Simulation summary

Q: What does HSE06-D3(BJ)//r2SCAN+rVV10 give for the ligand transfer F* + CH3COOH → CH3COO* + HF, which hands CH3COO to a top Zr atom (originally bonded to 6 F) on (100)-oriented β-ZrF4 surface (simulation cell with a 1.54 nm² cross-section parallel to the surface) (remark: not checked against measurements)?
A: The adsorption energy of the unreacted molecule (negative = exothermic) is -1.62 eV, the ΔE_rxn (separated reactants → adsorbed products, before desorption) is -0.54 eV and the net reaction energy including product desorption, relative to the separated reactants, for the lowest-energy surface form found is -0.69 eV.

Q: What does r2SCAN+rVV10 give for an unsupported 10-cation-layer slab model of the rutile (P42/mnm) TiO2 (001) surface (2×2 lateral supercell (A = 84 Å²), top and bottom surfaces each carrying 8 HF) (remark: not checked against measurements; sensitive to the arrangement of H)?
A: The mean bond length of F bound to 1 cation (at the face with the higher vacuum level) is 1.82 Å, the mean Bader charge of F bound to 1 cation (at the face with the higher vacuum level) is -0.66 e, the mean bond length of fluorine with 2 cation neighbours on the face of higher vacuum level E_vac is 2.00 Å, the avg. F Bader charge (bound to 2 cations, higher-E_vac face) is -0.75 e, the mean bond length of oxygen with 2 cation neighbours on the face of higher vacuum level E_vac is 1.83 Å and the avg. O Bader charge (bound to 2 cations, higher-E_vac face) is -1.09 e.

Task: estimate the HSE06 result for V_O–H complex near the a-Al2O3/a-SiO2 interface (a-Al2O3 side of interface 1, d = 2.6 Å) (remark: one site in one model; the passivant doesn't stay bonded at the defect; this method missed its lab check).
Answer: A_iso(27Al) of the atom with the highest spin population, q = +2 1020.7 MHz

Task: estimate the r2SCAN result for interstitially incorporated H in amorphous In–Ga–Sn–Zn–O (atomic ratio In:Ga:Sn:Zn = 2:1:1:2) (remark: a learned potential made the glass; not checked against measurements; the RPA puts such levels lower in energy; some of its traps are shallow in r2SCAN, and may ionise in a larger cell).
Answer: standard deviation over samples of the +1/-1 transition level, between each charge's most stable site 0.22 eV

Task: estimate the DD-PBE0 on r2SCAN geometries result for an extra Mn atom in amorphous InGaZnO4 (Fermi level at mid-gap) (remark: not checked against measurements; a learned potential made the glass).
Answer: most stable charge state 3 e

Q: What does PBEsol ΔSCF on r2SCAN+rVV10 geometries give for an N atom (bonded to 2 C and Sn; one of 2 alike) of intact adsorbed Sn(NMe2)4 on clean monoclinic HfO2(-111) surface (adsorption density 0.76 nm⁻²) (remark: not checked against measurements)?
A: The N 1s BE shift vs. N bonded to 2 C and Sn in Sn(NMe2)4(g) is -0.93 eV.

Task: estimate the RPBE//r2SCAN+rVV10 result for the etch step (*Ge)SiH2(OH) + H2O(g) → *GeH + SiH2(OH)2(g) (H2O breaking the last Si-Ge back bond) on H-terminated Ge(111) (one H per surface Ge atom) (computational cell spanning 1.25 nm² in the surface plane) (remark: not checked against measurements).
Answer: adsorption energy of the pre-reaction complex (negative if exothermic) -0.15 eV, relative energy of the separated products (separated reactants = 0) -0.77 eV, ΔE (separated reactants → adsorbed products) -0.62 eV and desorption energy E_des of the volatile product -0.16 eV

Q: What does PW6B95-D3(BJ)//ωB97X-D3(BJ) give for the gas-phase abstraction Ru(EtCp)2 + F → Ru(cyclo[C(CHCH3)CHCHCHCH])(EtCp) + HF (remark: the same calculation in ωB97M-V missed its lab check on transition metals' reaction enthalpies)?
A: The enthalpy of reaction at 298 K is -189.7 kJ/mol.

Q: What does r2SCAN-D4//ωB97X-D3(BJ) give for the gas-phase dissociative electron attachment e⁻ + NiH(iPr-amd) → Ni(iPr-amd) + H⁻ (iPr-amd: N,N'-diisopropylacetamidinato) (remark: not checked against measurements)?
A: The thermochemical reaction threshold ΔE(0 K) is 2.14 eV.

Q: What does r2SCAN give for a Ga atom (bonded to 6 O; to 5 O without the defect; 2.57 Å from the defect) at interstitial H (charge -1; as a hydroxyl; nearest metals Ga at 2.6 Å, In at 2.7 Å, Ga at 2.8 Å, Ga at 3.1 Å and Ga at 3.2 Å) in amorphous ternary oxide containing indium and gallium in a mole ratio of 1 to 5 (remark: such values missed their lab check; a learned potential made the glass; metals trap two of the electrons, and in HSE06 such forms are almost never as stable as charge +1; includes a lasting rearrangement of the glass)?
A: The C_Q (e²qQ/h) of ⁷¹Ga is 4.0 MHz and the quadrupolar asymmetry is 0.73.

Task: estimate the G0W0@ωB97X-D3(BJ)//ωB97X-D3(BJ) result for gaseous CoMe (name: methylcobalt) (remark: not checked against measurements).
Answer: binding energy of the occupied level numbered 7 from the HOMO, degenerate sets counted once 10.7 eV, binding energy of the occupied level numbered 8 from the HOMO, degenerate sets counted once 13.4 eV, binding energy of the occupied level numbered 9 from the HOMO, degenerate sets counted once 13.5 eV and binding energy of the occupied level numbered 10 from the HOMO, degenerate sets counted once 21.2 eV

Q: What does harmonic transition-state theory on r2SCAN+rVV10//rev-vdW-DF2 give for the reaction CH3CH(CH3)OH* → CH3CH(CH2)OH* + H* on Ru(0001) precovered with 2.9 CH2CHCH2 per nm² (1.02 nm² cell) (remark: the same calculation in rev-vdW-DF2 missed its lab check on clean surfaces' barriers; may be too fast, as any rise to the separated fragments isn't counted)?
A: The log10 of the forward rate constant in s⁻¹ at 200 °C is 5.5, the log10 of the forward rate constant in s⁻¹ at 300 °C is 6.6 and the log10 of the forward rate constant in s⁻¹ at 400 °C is 7.5.

Q: What does LAK on r2SCAN geometries give for an In atom (bonded to 6 O; 2.66 Å from the defect) at an O vacancy (charge 0; the missing O was bonded to 2 In and 2 Ga; nearest metals Ga at 1.5 Å, Ga at 1.7 Å, In at 2.5 Å, In at 2.7 Å and In at 3.6 Å) in amorphous ternary oxide containing indium and gallium in a mole ratio of 3 to 1 (remark: such values missed their lab check, which had only other elements; a learned potential made the glass)?
A: The ¹¹⁵In NMR quadrupolar coupling parameter C_Q is 250 MHz.

Task: estimate the r2SCAN result for an In atom (bonded to 6 O; 3.67 Å from the defect) (the higher in coupling of 2 such) at an O vacancy with one H 2.7 Å away (charge -1; as H on metal; the missing O was bonded to 2 In and 1 Ga; the metals nearest to the vacant site are In at 1.5 Å, Ga at 1.7 Å, In at 2.9 Å, Zn at 3.2 Å and In at 3.3 Å) in a-InGaZnO (In:Ga:Zn = 3:1:1) (remark: such values missed their lab check, which had only other elements; a learned potential made the glass; metals trap two of the electrons, and in HSE06 such forms are almost never as stable as charge +1; includes a lasting rearrangement of the glass).
Answer: ¹¹⁵In NMR quadrupolar coupling parameter C_Q 240 MHz and quadrupolar asymmetry 0.69

Q: What does PBEsol on r2SCAN geometries give for interstitial Mo in V2N [P-31m] (remark: not checked against measurements)?
A: The dissolution energy of Mo, referenced to bulk Mo is 6.37 eV.

Task: estimate the HSE06 result for a pair made of N-site As and Ga-site Mn in wurtzite GaN (charge 0, spin 2, about C3v symmetry, nucleus: As with 3 Ga at 2.30 Å and 1 Mn at 2.31 Å, part of the defect, 2.31 Å from the atom with the most spin) (remark: the isotropic part lacks core polarization; in a test radical the isotropic part was over 25% off the all-electron value).
Answer: Fermi contact hyperfine constant of ⁷⁵As -58.3 MHz and ⁷⁵As anisotropic hyperfine constant b (A∥ = a + 2b) -21.0 MHz

Q: What does r2SCAN+rVV10 give for the etch step Cl2(g) → Cl (on a further Si) + Cl (on a further Si), with the surface's Si-Si and Si-Si parted, and Si-F formed (the first reaction of Cl2 near the Si-Si back bond of (*Si)SiF3; once the site has reacted with 2 F2) on F-terminated Si(111) (one F per surface Si atom) (computational cell spanning 1.15 nm² in the surface plane) (remark: this method missed its lab check on barriers; an adsorbed atom starts beneath the surface; another bond may react more easily)?
A: The Ea (from the adsorbed state) is 1.07 eV, the E(TS) − E(separated reactants) is 0.85 eV and the overall barrier height (largest energy of any state relative to any preceding state) is 1.07 eV.

Q: What does harmonic transition-state theory on RPBE//rev-vdW-DF2 give for H abstraction from adsorbed AlH2Cp, giving adsorbed AlHCp and adsorbed H, on Al/Co-terminated CoAl(110) (remark: an adsorbate's ring lies on the surface, and has nearly left its metal)?
A: The log10 of the forward rate constant in s⁻¹ at 200 °C is 12.9, the log10 of the forward rate constant in s⁻¹ at 300 °C is 13.0, the log10 of the forward rate constant in s⁻¹ at 400 °C is 13.0 and the log10 of the reverse rate constant in s⁻¹ at 300 °C, per site at unit coverages is 12.8.

Task: estimate the DD-r2SCAN + one-dimensional multiphonon theory with HSE06 coupling result for W on In's site next to Zn on Ga's site in InGaZnO4 [P2/m] (with its cations ordered, on the In site with 6 O neighbours at a mean 2.19 Å, net spin 0 μB at charge +2 and 1 μB at charge +1) (remark: near or past the s-wave limit, so it only shows fast capture; such values missed their lab check badly, and real capture can be far faster).
Answer: electron trapping cross-section at 300 K, direct multiphonon mechanism, trap charge +2 before capture 6e-13 cm²

Q: What does ωB97M-V//r2SCAN+rVV10 give for the etch step CH2F2(g) → CH2F (on 1 O) + F (on 1 W) (CH2F2 breaking its C-F bond) on clean monoclinic WO3(001) surface (simulation cell with a 1.08 nm² cross-section parallel to the surface) (remark: not checked against measurements)?
A: The Ea from the adsorbed state is 1.58 eV, the energy of the transition state relative to the isolated reactants is 0.97 eV, the activation energy of the reverse reaction is 1.44 eV and the highest overall barrier between any state and a later state on the energy profile is 1.58 eV.

Task: estimate the r2SCAN+rVV10 on rescaled rev-vdW-DF2 geometries result for Cu_N in the outermost plane of the TiN(100) surface (copper relaxes away from the ideal site) (remark: the same calculation in rev-vdW-DF2 missed its lab check on pure metals).
Answer: ΔE_sub for Cu replacing N, bulk Cu and gas-phase NH3 − 3/2 H2 references 3.13 eV

Task: estimate the r2SCAN result for an O atom (bonded to 3 Ga; 3.60 Å from the defect) at interstitial H (charge -1; as a hydroxyl; nearest metals Ga at 2.5 Å, Ga at 2.5 Å, Ga at 2.7 Å, Ga at 3.2 Å and Ga at 3.2 Å) in amorphous Ga2O3 (remark: such values missed their lab check; a learned potential made the glass; metals trap two of the electrons).
Answer: NQCC C_Q for ¹⁷O 6.14 MHz and quadrupolar asymmetry 0.39

Task: estimate the HSE06 on r2SCAN geometries result for the 78 O atoms in amorphous ternary oxide containing indium and zinc in a mole ratio of 1 to 5 (sample 6, generated by quenching, no defect introduced) (remark: such values missed their lab check; a learned potential made the glass).
Answer: overall mean magnitude of the ¹⁷O NMR quadrupolar coupling C_Q 2.65 MHz, magnitude of the ¹⁷O quadrupole coupling constant C_Q averaged over the 8 atoms with 3 metal nearest neighbors 3.69 MHz and magnitude of the ¹⁷O quadrupole coupling constant C_Q averaged over the 69 atoms with 4 metal nearest neighbors 2.55 MHz

Task: estimate the HSE06 at r2SCAN's lattice result for O-site N in theta-Al2O3 (charge +2, at a 3-fold site of O, C1 symmetry, local vibrational mode: the only one, mainly a stretch of O-N) (remark: its lab check passed, but had no case like this).
Answer: mode frequency (harmonic) 1127 1/cm